Computed values

Calculations on Hg<sub>Cd</sub> in defect chalcopyrite CdAl<sub>2</sub>Te<sub>4</sub> (substitution level 1/5) with HSE06 yield a computed widest DOS gap near the Fermi level E<sub>F</sub> of 2.397 eV and a computed ε(lowest unoccupied) − ε(highest occupied) of 2.397 eV.
With HSE06@PBE, we obtain for S<sub>O</sub> in rocksalt ZnO in Fm-3m, No. 225 (substitution level 1/16) a computed widest DOS gap near the Fermi level E<sub>F</sub> of 2.169 eV and a computed ε(lowest unoccupied) − ε(highest occupied) of 2.169 eV. Experiment gives undoped ZnO (wurtzite, P63mc) a band gap of 3.2 eV.
With GGA-PBE, we obtain for a (110)-oriented ferroelectric NaNO<sub>2</sub> surface (film 6.1 angstroms in thickness) a conduction band minimum below the vacuum level of 3.07 eV.
Calculations on HgZn<sub>2</sub>Sn<sub>3</sub>P<sub>6</sub> in P-4m2, No. 115 with GGA-PBE yield an a of 4.087 angstrom and a cell length c of 17.40 angstrom.
With r²SCAN, we obtain for neutral Mg<sub>Pd</sub> in CsCl-type MgPd in Pm-3m, No. 221 (supercell of 32 atoms, under magnesium-rich conditions) a formation enthalpy of 0.00 eV.
Calculations on Co<sub>2</sub>Cu<sub>2</sub>Al in I4/mmm, No. 139 with GGA-PBEsol (remark: doubtful: it includes the strain energy of another functional's geometry) yield a heat of formation of -0.04 eV/atom.
With GGA-PBEsol, we obtain for neutral Co<sub>i</sub> in Au<sub>5</sub>CoSn<sub>6</sub> in P-3m1, No. 164 (36-atom supercell, elemental reference states) a formation enthalpy of 0.07 eV.
Calculations on ZrAsP in Pmc2<sub>1</sub>, No. 26 with GGA-PBEsol yield a volume per atom of 17.5 Å³ per atom.